According to PBEsol, a gallium atom occupying an antimony lattice site in La5Sb3 (P6_3/mcm) (site fraction 1/12) has a cell length a of 9.422 angstrom, a lattice constant c of 6.535 angstrom, a mean dopant–neighbour distance over the 9 closest atoms of 3.316 angstrom and a ΔV_atom/V_atom of -0.326 %.